Calculated properties

formula, space group, system, functional, remark, result
rhombohedral CaBi2TiO6, "R3, No. 146", under 8 GPa, HSE06+BSE, -, EB of the lowest-lying direct exciton 0.439 eV; first bright exciton energy EX 3.769 eV; photon energy at which the absorption coefficient reaches 10 μm⁻¹ 3.617 eV; reflectivity at 589 nm 21.23 %; n(589 nm) 2.709
rhombohedral Na2Sb2SeS3, "R-3m, No. 166", -, DFT-HSE06, doubtful: the cell's symmetry or starting geometry may have kept it from a lower structure, ΔHf -0.64 eV/atom
trigonal Fe2Co, "P-3m1, No. 164", "(0001) biaxial strain, ε = -2.4%", HSE12s, -, magnetic moment per atom 2.62 μB/atom
triclinic C22H10Cl4N2, "P-1, No. 2", under 3 GPa, HSE06+D3, -, calculated direct band gap 2.043 eV
monoclinic BaMgAu2Zn, "C2, No. 5", -, DFT-r2SCAN, -, density of states N(E) averaged over approximately EF ± 0.4 eV 0.445 states/eV per atom; ΔE relative to the I-4m2 configuration 4.715 meV/atom
orthorhombic CN, "Pnnm, No. 58", -, GLLB-SC, -, calculated bandgap energy 5.46 eV
chi-WCo3, -, -, HISS, "doubtful: the run may have ended in a false, metastable or unconverged electronic or spin state", density of states N(E) averaged over approximately EF ± 0.2 eV 0.384 states/eV per atom; spin polarization around the Fermi energy -19.39 %; largest atomic spin magnetic moment 2.150 Bohr magnetons
orthorhombic MgIn2GaSn2, "Ibam, No. 72", -, DFT-HSE06, doubtful: it includes the strain energy of another functional's geometry, ΔHf 0.00 eV/atom
orthorhombic Ti3V2Hf3, "Immm, No. 71", under 12 GPa, DFT-r2SCAN, -, longest Ti–neighbour distance in the first coordination sphere 3.439 angstrom; relative volume change -8.411 %
tetragonal AgMg5, "I4/mcm, No. 140", -, PET-OMat-S (machine-learned potential), -, elastic modulus C11 41.35 GPa; elastic modulus C12 45.43 GPa; elastic modulus C13 25.06 GPa; elastic modulus C33 68.79 GPa; elastic modulus C44 10.95 GPa
rhombohedral TaWMoN3, "R3, No. 146", uniaxial strain ∥ [0001]: -0.75%, OFR2, -, calculated bandgap energy 0.00 eV
triclinic C4H12Br6O4Ta2, "P-1, No. 2", under 0.5 GPa, DFT (LDA), doubtful, conduction-band effective mass 6.38 mₑ